First-principles data

Q: What does LDA give for ordered Sn0.5Ge0.5Te (space group No. 31) (remark: doubtful: it includes the strain energy of another functional's geometry)?
A: The ΔEf is -0.11 eV/atom.